Within HSE06-D3(BJ), the band of the antisymmetric Al-N stretch of NH bonded to three Al (mixed with the skeletal bend at NH bonded to three Al; one mode per cell) at the reacting site after the step N-H* + HfCl4 → N-HfCl3* + HCl on AlN(10-10) with all Al on-top sites singly occupied by NH$_2$ and all N on-top sites by H (cell area 0.9 nm²) (remark: not checked against measurements; the product may have lower forms; less sure, as it couples to atoms that were held) is found to have an out-of-plane IR intensity per cell of 0.2 km/mol.
The band of the O-H stretch of weakly hydrogen-bonded OH bonded to Si (one mode per cell) at the reacting site after the step O-H* + SiHCl3 → O-SiHCl2* + HCl on amorphous SiO2 with 4.1 OH per nm² (1.5 nm² cell) was studied in rev-vdW-DF2 (remark: not checked against measurements; one small patch, and a learned potential made the glass; the product may have lower forms), where its out-of-plane IR intensity per cell equals 18 km/mol.
Within rev-vdW-DF2, the band of the bend of OH bonded to two Al (the 3rd highest in wavenumber of 3 such; one mode per cell) at the reacting site before the step O-H* + SiMe2(NMe2)2 → O-SiMe2(NMe2)* + HNMe2 on hydroxylated α-Al$_2$O$_3$(0001) surface with 15.3 bridging OH groups per nm² (cell area 1.4 nm²) (remark: not checked against measurements; less sure, as it couples to atoms that were held) is found to have an out-of-plane IR intensity per cell of 5.9 km/mol.
The band of the Si-H stretch of SiH bonded to three Si (one mode per cell) at the reacting site after the step SiH3* → SiH* + H2(g) (at two bonded surface atoms (Si-SiH3 and Si-H)) on otherwise H-covered Si(110) (1.3 nm² cell) was studied in GGA-PBEsol (remark: not checked against measurements; the product may have lower forms), where its out-of-plane IR intensity per cell equals 4.1 km/mol.
The band of the umbrella of CH3 bonded to N (mixed with the antisymmetric deformation of CH3 bonded to Si; 2 modes per cell) at the reacting site after the step N-H* + SiMe2(NMe2)2 → N-SiMe2(NMe2)* + HNMe2 on (0001) face of beta-Si$_3$N$_4$ carrying 6.0 NH$_2$ sites and 6.0 NH sites per nm² (cell area 1.5 nm²) was studied in rev-vdW-DF2 (remark: not checked against measurements; the product may have lower forms), where its out-of-plane IR intensity per cell equals 0.8 km/mol.
Within GGA-PBEsol, the band of the antisymmetric deformation of CH3 bonded to Si (6 modes per cell) at the reacting site after the step Ge-H* + SiMe3(NMe2) → Ge-SiMe3* + HNMe2 on Ge(100)-(2×1) with the dangling bond of each dimer atom saturated by H (cell area 1.3 nm²) (remark: not checked against measurements; the product may have lower forms; rough, from few k-points) is found to have a total in-plane IR intensity per cell (both components added) of 42 km/mol.
Within rev-vdW-DF2, the band of the symmetric N-C stretch of CH3 bonded to N (mixed with the rock of CH3 bonded to N; 3 modes per cell) at the reacting site after the step Si-H* + Hf(NMe2)4 → Si-Hf(NMe2)3* + HNMe2 on dimerized 2×1 (100) surface of Si$_{0.5}$Ge$_{0.5}$ with one hydrogen atom chemisorbed on each dimer atom (cell area 1.2 nm²) (remark: not checked against measurements; one random arrangement of the alloy; the product may have lower forms) is found to have an out-of-plane IR intensity per cell of 13 km/mol.
Within GGA-PBEsol, the band of the bend of OH bonded to two Hf (the higher in wavenumber of 2 such; 3 modes per cell) on hydroxylated m-HfO$_2$(-111) with 2.3 terminal OH, 2.3 bridging OH and 2.3 adsorbed H$_2$O per nm² (cell area 1.3 nm²) (remark: not checked against measurements; rough, from few k-points) is found to have a total in-plane IR intensity per cell (both components added) of 330 km/mol.